DFT results

formula  symmetry  case  method  result
TcNi7  Fm-3m, cubic  -  r2SCAN  bulk modulus 212 GPa
D023-ZrGa3  -  -  r2SCAN  product of λ and the phonons' mean square energy 91 meV²; logarithmic mean energy of the phonons that couple in r2SCAN, with any correction for spin-orbit coupling 15.9 meV
Pt5GaP  P4/mmm  (111) surface  r2SCAN  surface energy 1.58 J/m²
ordered In0.75Al1.25O3  Ia-3d, cubic  -  r2SCAN, without spin-orbit coupling, over all directions  electron effective mass 0.31 electron masses
CaB2C6  Fmm2, orthorhombic  -  DD-RSH-CAM  calculated excess of the least direct gap over the band gap by DD-RSH-CAM 0.00 eV
NaSi2N3  Cmc21  -  r2SCAN  bulk modulus 200 GPa
La3InS6  R-3, rhombohedral  -  r2SCAN+rVV10  bulk modulus 61 GPa
Cu3Ag2  I4/mmm  -  r2SCAN  formation energy 0.07 eV per atom